Calculated properties

At the PET-OMAD-S (machine-learned potential) level, Sc4RuIr3 in Im-3m shows a ΔHf of -0.92 eV per atom.

At the WC level, C4Cd3N8Sr in R-3m (remark: doubtful: it includes the strain energy of another functional's geometry) shows a ΔHf of -0.21 eV per atom.

According to DFT (PBEsol), CuGa2Pt4Y in P4/mmm has a ΔHf of -0.65 eV per atom.

According to rSCAN, BaCaGe2Zn2 in P-3m1 (remark: doubtful: it includes the strain energy of another functional's geometry) has a ΔHf of -0.59 eV per atom.